Simulation summary

At the MACE-MPA-0 (machine-learned potential) level, Ti₃Pt₃Si₂Ge (No. 174) shows a wavenumber of the lowest-lying optical phonon at the Brillouin zone centre (negative if imaginary) of 60.47 cm^-1. At the DFT-r2SCAN level, Ni₃Ir (No. 71) shows a mass density of 13.21 g/cm³, a mean NN distance of 2.436 Å, a unit cell dimension a of 2.662 Å, a lattice constant b of 4.196 Å, a unit cell dimension c of 8.287 Å and an average distance from the Ni site to its first coordination shell of 2.596 Å. According to r²SCAN+D3(BJ), C8H5ClP4 (P-1) has a theoretical energy gap of 1.48 eV. According to vdW-DF2, Ca₂CoCuN₂ (No. 47) has a theoretical energy gap of 0.16 eV. According to HSE06+D3(BJ), C14H4Br6N4 (P-1) has an atomic volume of 15.1 Å^3/atom. At the DFT-PBEsol level, Ba₂Nb₅O₉ (No. 123) (+1.5% equibiaxial strain in (100)) shows an average DOS within approximately ±0.4 eV of the Fermi level of 0.217 states/eV per atom, an E_strained − E_unstrained of 7.543 meV atom⁻¹ and a half-trace of the in-plane stress tensor (compression negative) of 5.990 GPa. According to HISS, MgNbCu₂ (No. 225) has a wavenumber of the lowest-lying optical phonon at the Brillouin zone centre (negative if imaginary) of 137.9 cm^-1. According to HSE06+D3(BJ), InSb₃S₃Te₃ (No. 6) has a theoretical Eg^dir of 0.985 eV. According to evGW0@r²SCAN, RuO4 (I-42m) has a theoretical energy gap of 5.96 eV. According to PET-OMAD-S (machine-learned potential), Li2Sn3GeTe6 (C2/m) has a bulk modulus B0 of 43 GPa. At the SevenNet-0 (machine-learned potential) level, CeCuPb (No. 194) shows a bulk modulus B0 of 52 GPa. According to r²SCAN+rVV10, Hf₂Sn₃S₄Se₆ (No. 156) (-1.5% equibiaxial strain in (0001)) has an orientationally averaged effective hole mass (harmonic average) of 0.282 m₀. According to DFT-r2SCAN, Hf₃B₂ (No. 127) has a bulk modulus B0 of 167 GPa. At the DFT-HSE06 level, VNb (No. 25) (remark: doubtful: it relaxed to a cell whose proportions differ from the given one's by over 8%) shows a wavenumber of the lowest-lying optical phonon at the Brillouin zone centre (negative if imaginary) of 53.16 cm^-1. According to MACE-MPA-0 (machine-learned potential), Cu₃CdHfO₆ (No. 160) has an atomic volume of 13.1 Å^3/atom. According to DFT-r2SCAN, Ag₄InGaB₂S₈ (No. 5) has an electron effective mass m* of 0.21 m₀. At the SCAN+rVV10 level, Sr3Fe2O4I2 (I4/mmm) shows a theoretical energy gap of 0.00 eV. At the r²SCAN+rVV10 level, AlSbSe (No. 11) (in the AlBiSe lattice) shows a theoretical energy gap of 1.50 eV. At the MACE-MPA-0 (machine-learned potential) level, Ni2AuAl (F-43m) shows an atomic volume of 13.2 Å^3/atom. At the MACE-MPA-0 (machine-learned potential) level, Cs₂Rb₂KCuSb₂ (No. 166) shows an atomic volume of 41.6 Å^3/atom. According to DFT-r2SCAN, TaNbN₂ (No. 164) has an atomic volume of 10.8 Å^3/atom. According to optB88-vdW, CaPbSeS (No. 99) has an electron effective mass m* of 0.15 m₀. According to MACE-MPA-0 (machine-learned potential), MnTiF₆ (No. 148) has a bulk modulus B0 of 32 GPa. According to BEEF-vdW, Hf₃ZrP₄ (No. 156) has a ΔHf of -1.30 eV atom⁻¹.